Calculated properties

gaseous SnMe2(CF3)⁻ (singlet, anion of: dimethyl(trifluoromethyl)tin) was studied in ωB97X-D3(BJ), where its zero-point energy equals 2.265 eV.